Calculated properties

| Formula | Symmetry | Method | 300 K resistivity of 8-nm-wide square nanowires calculated with the r²SCAN functional [uOhm cm] |
|---|---|---|---|
| Ge₄Te₅ | P3̄m1 | r2SCAN | 87.7 |
| Dy₂NiCu₃Si₄ | P4̄m2 | r2SCAN | 23.1 |
| Dy₂MgPd₂ | P4/mbm | r2SCAN | 43.8 |
| HoTaB₄ | P6/mmm | r2SCAN | 22.2 |
| Nd2BiO | P4/nmm | r2SCAN | 44.6 |
| ScHf₄C₅ | I4/m | r2SCAN | 20.1 |
| TiV2C3 | P-3m1 | r2SCAN | 61.1 |
| Ag₆TlSe | Cmcm | r2SCAN | 22.8 |
| LuSc₂N₂ | P3̄m1 | r2SCAN | 29.8 |
| KMgB₄ | P6/mmm | r2SCAN | 20.7 |
| Hf₆O | P3̄1c | r2SCAN | 76.6 |
| PdCu₅Zn₆ | P3̄m1 | r2SCAN | 12.8 |
| AlB₂ | P6/mmm | r2SCAN | 12.4 |
| ScMg₂AlB₈ | P6/mmm | r2SCAN | 19.1 |
| Ti₇Cd₃C₄ | R3̄m | r2SCAN | 24.9 |
| Sc6ZrN7 | R-3 | r2SCAN | 43.5 |